[r2SCAN] RuAl (ruthenium aluminide) [Pm-3m], V_Al–Ar complex, Ar next to 7 Al and 7 Ru, one Ru atom moved from its own site to a site of Al: Bader charge on Ar = -0.29 e, V_Bader(Ar) = 15.1 Å3
[rev-vdW-DF2] deposition of NbSi2(s) from NbCl5(g) and 13/8 Si2H6(g), releasing 5/4 SiCl4(g) and 39/8 H2(g) (remark: this method missed its lab check, putting depositions too far uphill): reaction energy without zero-point or thermal corrections = -2.63 eV, Δ_rG at 200 °C, p_i = 1 bar for every gas = -4.28 eV, Δ_rG at 300 °C, p_i = 1 bar for every gas = -4.59 eV, Δ_rG at 400 °C, p_i = 1 bar for every gas = -4.90 eV
[RPBE//rev-vdW-DF2] Mo(NH3)(OH) adsorbed on the Mo/N-terminated (001) surface of β-Mo2N (remark: the same calculation in rev-vdW-DF2 missed its lab check): ΔE_form (ref. Mo(s), NH3(g), H2O(g), H2(g)) = 0.08 eV
[PBE0-D3(BJ)] the gas-phase reaction SnMe2 → SnMe + Me (remark: spin-orbit coupling is treated only roughly): bond dissociation enthalpy at 298 K = 225.2 kJ/mol, ΔrS(298 K, 1 bar) = 134 J/(mol K)
[optB88-vdW//rev-vdW-DF2] SiF2N(CH3)2* -> SiFN(CH3)2* + F* on RhSi(011) with the MnP structure, Si-terminated, in the b < a < c setting (remark: the same calculation in rev-vdW-DF2 missed its lab check): energy barrier for the surface reaction from the adsorbed initial state = 0.65 eV
[r2SCAN+rVV10] magnesium-doped Hf0.5Zr0.5O2 in the polar Pca2_1 phase, Mg on 3.12% of cation sites with compensating V_O on 1.56% of O sites, (001) film at -3% biaxial strain, one quasi-random Zr16Hf15MgO63 cell, uniform polarization reversal with the polar and spacer layers swapping roles: cell volume per cation at the saddle point = 32.12 Å3, calculated band gap E_g (at the transition state) = 4.3 eV
[LAK on r2SCAN geometries] amorphous In-Ga-O with In:Ga = 1:1, In atom (neighbours O at 2.08, 2.10, 2.13 and 2.33 Å; nearest metal Ga at 3.05 Å; 1.89 Å from the defect) with the most spin in its sphere at an O vacancy (charge +1; the missing O was bonded to 1 In and 2 Ga; nearest metals Ga at 1.7 Å, In at 1.9 Å, Ga at 2.6 Å, Ga at 3.3 Å and In at 3.4 Å) (remark: not checked against measurements; a learned potential made the glass; the isotropic part lacks core polarization; this form is never the stable one in HSE06): isotropic part of the ¹¹⁵In hyperfine tensor = 1979 MHz, principal value of A(¹¹⁵In) with the smallest magnitude = 1886 MHz, A_mid(¹¹⁵In) (hyperfine principal value of intermediate magnitude) = 1889 MHz, largest-magnitude principal value of the ¹¹⁵In hyperfine tensor = 2163 MHz
[rev-vdW-DF2] transfer of one hydrogen atom from Co(CH2CHCH2)(CO)3* to the surface, leaving Co(CH2CHCH)(CO)3*, on Co/Si-terminated CoSi(100) with Si preadsorbed at an areal density of 14.1 nm⁻², 1.56 nm² cell (remark: this method missed its lab check on clean surfaces' barriers; the surface itself rearranges; an adsorbed state may be short-lived): E_TS − E(separately adsorbed products) = 1.75 eV